DFT results

According to r2SCAN+rVV10, the band of the Si-O stretch of O bonded to Hf and Si (mixed with the Hf-O stretch of O bonded to Hf and Si; O-C stretch of CH3 bonded to O; one mode per cell) at the reacting site before the step O-Hf(OMe)3* + H2O → O-Hf(OH)(OMe)2* + MeOH (earlier: Hf(OMe)4 monomer binds at O-H and loses OMe as MeOH) on hydroxylated (101) face of α-cristobalite SiO2 with 4.9 OH nm⁻² present as single silanols (1.6 nm² surface cell) (remark: such values missed their lab check in r2SCAN+rVV10) has a band position (harmonic approximation) of 1040 1/cm and a harmonic frequency with H replaced by D of 1035 1/cm.

According to rev-vdW-DF2, the band of the scissor of NH2 bonded to Hf (2 modes per cell) at the reacting site after the step N-Hf(NH2)(NMe2)2* + NH3 → N-Hf(NH2)2(NMe2)* + HNMe2 (earlier: Hf(NMe2)4 binds at N-H and loses NMe2 as HNMe2, then NH3 replaces the grafted group's NMe2 with NH2, releasing HNMe2) on β-Si3N4(0001) with NH2 and NH coverages of 6.0 and 6.0 nm⁻² (1.5 nm² surface cell) (remark: such values missed their lab check in r2SCAN+rVV10; the product may have lower forms) has an intensity-weighted mean harmonic frequency of 1496 1/cm.

At the r2SCAN+rVV10 level, the band of the Mo-O stretch of O bonded to Ge and Mo (one mode per cell) at the reacting site after the step MoO2Cl* → MoO2* + Cl* (earlier: MoO2Cl2 dissociates at its bond to Cl) on clean Ge(100)-p(2×2) with buckled dimers (1.3 nm² surface cell) (remark: the product may have lower forms) shows a band position (harmonic approximation) of 646 1/cm.

According to r2SCAN+rVV10, the band of the bend of SiH bonded to three Si (4 modes per cell) beside the reacting site before the step Ga(CH3)3(g) → Ga(CH3)2* + CH3* (at two bonded surface atoms (bare Si and bare Si)) on otherwise H-covered Si(110) (1.3 nm² cell) has an intensity-weighted mean harmonic frequency of 630 1/cm and a harmonic frequency with H replaced by D of 470 1/cm.

According to r2SCAN+rVV10, the band of the Ga-O stretch of O bonded to Ga and Si (mixed with the Si-O stretch of O bonded to Ga and Si; 2 modes per cell) at the reacting site after the step O-H* + O-SiH2(NHtBu)* → (O)2SiH2* + tBuNH2 (earlier: SiH2(NHtBu)2 binds at O-H and loses NHtBu as tBuNH2) on a-InGaZnO4 surface at a coverage of 6.9 OH/nm² (1.2 nm² surface cell) (remark: such values missed their lab check in r2SCAN+rVV10; one small patch, and a learned potential made the glass; the product may have lower forms) has an intensity-weighted mean harmonic frequency of 543 1/cm and a harmonic frequency with H replaced by D of 509 1/cm.

According to PBEsol at r2SCAN's lattice, Ti on Hf's site next to interstitial O in HfO2 [Pca21] (charge +2, at a 3-fold site of O, C1 symmetry, local vibrational mode: the 2nd highest of 2, mainly a stretch of O-O) (remark: its lab check passed, but had no case like this) has a harmonic wavenumber ν̃ of 866 1/cm.

At the r2SCAN+rVV10 level, a gain peak (mostly the antisymmetric deformation of CH3 bonded to In) in the infrared difference spectrum (after less before, reacting groups only, field normal to the surface, 20 cm-1 line width) of the step InMe3 → InMe2* + Me* on Ru(0001), with a quarter layer of O in hcp hollows (2×2) (1.0 nm² cell) (remark: such values missed their lab check in r2SCAN+rVV10; the product may have lower forms) shows a band position (harmonic approximation) of 1431 1/cm.

At the r2SCAN+rVV10 level, the band of the antisymmetric N-C stretch of CH3 bonded to N (mixed with the rock of CH3 bonded to N; the lower in wavenumber of 2 such; 3 modes per cell) at the reacting site after the step Hf(NMe2)4 → Hf(NMe2)3* + NMe2* on Ir(111) (clean) (1.0 nm² surface cell) (remark: such values missed their lab check in r2SCAN+rVV10; the product may have lower forms) shows an intensity-weighted mean harmonic frequency of 1029 1/cm and a harmonic frequency with H replaced by D of 806 1/cm.

According to r2SCAN+rVV10, the band of the symmetric C-H stretch of CH3 bonded to Si (the higher in wavenumber of 2 such; 2 modes per cell) at the reacting site after the step SiMe3(NMe2) → SiMe3* + NMe2* on bare (10-10) surface of GaN (1.0 nm² surface cell) (remark: the product may have lower forms) has an intensity-weighted mean harmonic frequency of 3014 1/cm, a Morse-estimated fundamental ν_01 of 2886 1/cm and a harmonic frequency with H replaced by D of 2169 1/cm.

According to RPBE at r2SCAN's lattice, Ga on As's site next to N on As's site in zinc-blende GaAs [F-43m] (charge -1, Cs symmetry, local vibrational mode: the 3rd highest of 3) (remark: the cell may be too small) has a harmonic frequency calculated in the 64-atom host supercell with one k-point of 425 1/cm.